DD-PBE0 on HSE06 geometries gives the F–Sc complex (F(i)–Sc(Si)) in 4H-SiC in P63mc, #186 (4H polytype, charge -1, spin 1/2, on the quasi-cubic site of Si, about C1 symmetry, nucleus: Si with 4 C at 1.81 to 1.88 Å, 1.81 Å from the atom with the most spin) (remark: this charge is never the stable one) a Voronoi spin population of the atom of 0.009 electrons.

RPBE//rev-vdW-DF2 gives an adlayer of NiCp on Al-terminated Ni2Al3(10-11) (1.93 nm² of surface per periodic cell) (remark: not checked against measurements) an average formation energy per adsorbate with respect to solid Ni, CH4 gas and H2 gas, 3.6 adsorbates/nm² of 5.54 eV and an average formation energy per adsorbate with respect to solid Ni, CH4 gas and H2 gas, 4.7 adsorbates/nm² of 6.32 eV.

r2SCAN+rVV10 gives the etch reaction TiO2(s) + 4 iPrOH(g) → Ti(OiPr)4(g) + 2 H2O(g) of bulk TiO2 crystal in P42/mnm a net reaction energy per atom removed of 0.76 eV.

ωB97X-D3(BJ) gives an intermediate of the gas-phase ligand exchange WH3(O)Cl + BH3 → WH4(O) + BH2Cl (singlet, with both the old and the new bonds) a distance between the B and Cl atoms that become bonded in the reaction of 1.92 Å and a bond order (Mayer) of the B–Cl bond formed on going from reactants to products of 0.82.

r2SCAN on r2SCAN+rVV10 geometries gives a freestanding ZrO2 membrane with (100) faces and 6 cation layers, derived from the centrosymmetric Pbcn polymorph (H2O adsorbed on both surfaces at 1 per 29 Å² each, indexed to lattice parameters 5.0, 5.6 and 5.2 Å) (remark: the same calculation in r2SCAN+rVV10 missed its lab check; the Pbcn crystal isn't quite a minimum; the bare film is only metastable) a mean H2O uptake energy per molecule, relative to the adsorbate-free film (negative if downhill) of -2.193 eV.

transition-state theory on RPBE predicts that a single Bi adatom at a close-packed step of fcc Co(100) (remark: the same calculation in r2SCAN+rVV10 missed its lab check on barriers; the program warned about an electronic state) has a single-path hop rate of a step-attached adatom along the step foot at 25 °C of 1.2e+08 s⁻¹, a single-path hop rate of a step-attached adatom along the step foot at 100 °C of 7.8e+08 s⁻¹, a single-path hop rate of a step-attached adatom along the step foot at 250 °C of 6.6e+09 s⁻¹ and a single-path hop rate of a step-attached adatom along the step foot at 400 °C of 2.1e+10 s⁻¹.

HSE06 gives Zr on Ga's site in GaAlSb2 in P-4m2 (an ordered alloy) (remark: spin-orbit coupling matters here, and is left out; less sure for a partly filled d or f shell; this method missed its lab check) a trap level Et − Ev (+/0) of 0.57 eV and a trap depth Ec − Et (+/0) of 0.52 eV.

r2SCAN gives an O atom (bonded to 1 In and 3 Zn; 3.01 Å from the defect) at an O vacancy holding one H (charge -1; as H on metal; the missing O was bonded to 2 In and 1 Ga; nearest metals Ga at 1.6 Å, In at 1.7 Å, In at 2.4 Å, Zn at 3.3 Å and Zn at 3.7 Å) in a-In–Ga–Zn–O with cation ratio In:Ga:Zn = 5:1:6 (remark: not checked against measurements; a learned potential made the glass; it may ionize in a larger cell; metals trap two of the electrons, and in HSE06 such forms are almost never as stable as charge +1; without the cell's charged background, about 0.2 eV higher per unit of positive charge; with the core hole its sign may differ) an initial-state O 1s binding energy relative to the average for oxygen in the defect-free film of -0.38 eV and a change in the atom's initial-state O 1s binding energy on introducing the defect of -0.27 eV.

HSE06 on r2SCAN+rVV10 geometries predicts that the polar Pca2₁ phase of HfO2 with 6.25 cat.% La and compensating vacancies on 1.56% of O sites (in-plane cell vectors of the polar phase's (001) plane scaled by -2% biaxial strain, own orientation of lowest energy, one special quasi-random Hf30La2O63 cell) (remark: not checked against measurements) has a relative energy (polar Pca2_1 film = 0) of -33.1 meV per formula unit.

LDA gives a SnS2-supported HfSSe layer (Se-Hf-S bottom to top) in AbC BcA registry (registry given bottom first, anions in caps, strained to a shared lattice constant a) (remark: not checked against measurements) a ΔE relative to AbC AbC stacking of 23.67 meV per unit cell, a vertical separation between the closest atomic planes of neighboring layers of 2.939 Å, a Δφ (electrostatic potential in vacuum, above minus below) of 165.1 mV, an ω_shear (rigid layers) of 14.6 cm⁻¹ and an interlayer breathing frequency ωLB in the rigid-layer model of 32.9 cm⁻¹.

HSE06 gives the vacancy–Ga complex (VAl–GaAl) in α-Al2O3 (charge 0, spin 3/2, about C1 symmetry, nucleus: Ga with 6 O at 1.87 to 2.06 Å, part of the defect, 2.03 Å from the atom with the most spin) (remark: a state with opposed spins is lower; the ground state is unsure; the isotropic part lacks core polarization) a principal value of A(⁶⁹Ga) closest to zero of -28.2 MHz, a middle principal value of A(⁶⁹Ga) by magnitude of -30.1 MHz and a principal value of A(⁶⁹Ga) with the greatest magnitude of -31.3 MHz.

r2SCAN+rVV10 predicts that the initially bare GaN(10-10) surface at HBr coverage of 1.0 nm⁻² (simulation cell with a 0.99 nm² cross-section parallel to the surface) has a nbb,broken per simulation cell of 0.